Calculations on an O atom (bonded to 2 In and 1 Zn at 2.01 to 2.06 Å) in glassy InGaZnO4 (pristine, quenched model 7) with HSE06 on r2SCAN geometries (remark: such values missed their lab check; a learned potential made the glass) yield a C_Q(¹⁷O) of 3.35 MHz.